First-principles data

r2SCAN meta-GGA gives Ba4CuInBi4 (space group P-1) (no spin) a calculated density of 6.70 g/cc, a cohesion energy of 3.24 eV per atom and a density of states at the Fermi energy of 0.026 per eV per atom.
r²SCAN+U predicts that Al2VO4 (space group C2/m) has a K_0 of 214 GPa.
r2SCAN meta-GGA gives monoclinic Mg3ZrO5 (space group C2/m, #12) a formation energy of -3.18 eV per atom.
r2SCAN meta-GGA gives tetragonal FeBeSi (space group I4mm, #107) a calculated smallest direct band-gap energy E_g,dir of 1.10 eV.
r2SCAN meta-GGA gives tetragonal Cu2BeO4 (space group I41/amd, #141) a calculated band gap E_g of 0.75 eV.
r²SCAN+rVV10 gives hexagonal La2Zn3P4 (space group P63/mmc, #194) a net magnetization of 0.00 μB per atom.
r2SCAN meta-GGA gives hexagonal Ti2NbB6 (space group P6/mmm, #191) a K_0 of 272 GPa.
r²SCAN+U predicts that triclinic CuNi2CrO6 (space group P-1, #2) has an atomic volume of 10.5 Å³/atom.
r²SCAN+U+rVV10 predicts that rhombohedral CoSnF7 (space group R-3, #148) has an atomic volume of 12.5 Å³/atom.
r2SCAN meta-GGA gives tetragonal MnCoGa4 (space group P4/mmm, #123) a formation energy of -0.16 eV per atom.
r2SCAN meta-GGA gives RuNb2O5 (space group Imm2) a formation energy of -2.15 eV per atom.
r2SCAN meta-GGA gives tetragonal Zr6SnSi2 (space group P4/mbm, #127) an atomic volume of 20.5 Å³/atom.
r2SCAN meta-GGA gives tetragonal In2Ge (space group I-4m2, #119) a net magnetization of 0.00 μB per atom.
SCAN predicts that tetragonal Ba2Ca2Sb2O (space group I4/mmm, #139) has an atomic volume of 30.3 Å³/atom.
r²SCAN+rVV10 predicts that tetragonal Sn(OH)Br (space group P42/nmc, #137) has a formation energy of -1.05 eV per atom.
r²SCAN+rVV10 predicts that hexagonal Nb3Te4(21-30) (space group P63/m, #176) has a γ_surf of 0.78 J/m².
HSE06 hybrid DFT gives monoclinic Al4TaV3B2O16 (space group P2/m, #10) a calculated smallest direct band-gap energy E_g,dir of 2.82 eV, a calculated density of 4.98 g/cc and a signed distance to the hull of all other phases (positive above) of 60 meV atom⁻¹.
r²SCAN+U gives orthorhombic molybdenum trifluoride (MoF3) (space group Cmcm, #63) a calculated density of 3.68 g/cc and a signed distance to the hull of all other phases (positive above) of 15 meV atom⁻¹. Experiment gives MoF3 (VF3 type, rhombohedral, R-3c) a density of 4.64 g/cm³ (powder, directly observed density, not X-ray).
r2SCAN meta-GGA gives tetragonal ScMgNi5 (space group P4/nmm, #129) an atomic volume of 13.0 Å³/atom.
r2SCAN meta-GGA predicts that monoclinic Mo2PdCu (space group P21, #4) (no spin) has a calculated density of 10.39 g/cc, a cohesion energy of 4.86 eV per atom and a density of states at the Fermi energy of 0.522 per eV per atom.
r²SCAN+U predicts that NiV2O5 (space group C2/c) has a calculated density of 4.18 g/cc and a signed distance to the hull of all other phases (positive above) of 47 meV atom⁻¹.
r2SCAN meta-GGA gives monoclinic calcium selenate (CaSeO4) (space group P2/c, #13) a calculated density of 4.25 g/cc, a signed distance to the hull of all other phases (positive above) of 287 meV atom⁻¹ and a cohesion energy of 4.19 eV per atom. In experiments on CaSeO4 (tetragonal, I41/a), the density is 3.93 g/cm³.
r2SCAN meta-GGA gives monoclinic Pd2Pt2In (space group C2/c, #15) a shear modulus G of 47 GPa and a Young's modulus of elasticity of 130 GPa.
HSE06 hybrid DFT predicts that monoclinic Ni8MnAlO8(BO3)2 (space group Pm, #6) has a formation energy of -1.87 eV per atom.